formula, symmetry, functional, real part of the refractive index at 589 nm with the electric field perpendicular to c, "n (E ∥ c, λ = 589 nm)"
Ti3SeBr4Cl3, No. 143, r2SCAN+U+rVV10 shifted to the HSE06 gap, 2.46, 2.21